DFT results

| Compound | Space group | Functional | Volume [Å³ per atom] |
|---|---|---|---|
| Pd9AgAl2 | P4/mmm, #123 | r2SCAN | 14.8 |
| YSc2Sn | P4/mmm, #123 | r2SCAN | 25.0 |
| KNiTiS3 | P21/m, #11 | r2SCAN | 20.4 |
| MnCu6Zn | C2/m, #12 | r2SCAN | 12.1 |
| Ca4NiCu3 | Pmm2 | r2SCAN | 23.0 |
| Sc5Zr3N8 | R-3m | r2SCAN | 11.6 |
| Hf2Nb4In3C3 | C2/c, #15 | r2SCAN | 16.3 |
| PbMgNpO6 | P-31c | r2SCAN | 12.8 |
| Co3OF5 | P-1, #2 | r2SCAN+U | 11.3 |
| La9Y2Sc | P4/mmm, #123 | r2SCAN | 36.8 |
| Rb3IrF6 | C2/m, #12 | r2SCAN | 18.9 |
| Cs2KMnI6 | P-3m1, #164 | r2SCAN+U+rVV10 | 46.2 |
| Fe3Co2Pt3 | Immm, #71 | r2SCAN | 13.1 |
| Ba3Pa2PuN6 | C2/m | r2SCAN | 18.3 |
| Ca3CuIn3Sn2 | P-62m, #189 | r2SCAN | 25.3 |
| CsAgBiBr6 | C2, #5 | r2SCAN+rVV10 | 39.5 |